| formula | symmetry | case | theory | result |
|---|---|---|---|---|
| Pd3Ni3Sn2 | Pmmm | neutral Ni-on-Pd antisite (next to 4 Ni, 4 Pd and 4 Sn), 32-atom cell | DFT (r2SCAN) | mean outward shift of the defect site's first shell of neighbours -0.044 Å; largest shift of a host atom 0.050 Å |
| BaV2F12 | P1 | sheet, 1 layer | rVV10 | cleavage energy 0.16 J/m2 |